First-principles data

Compound; Case; Method; Length of the new O-H bond in the product [Å]
hydroxylated α-quartz SiO2(0001) surface with a geminal silanol density of 9.7 OH/nm²; "etch step (*O)SiF3 + HF(g) + NH3(g) → *OH + NH3(g) + SiF4(g) (HF breaking the last Si-O back bond, with NH3 as the proton's relay; once the site has reacted with 1 HF), 1.44 nm² surface cell"; r2SCAN+rVV10; 0.98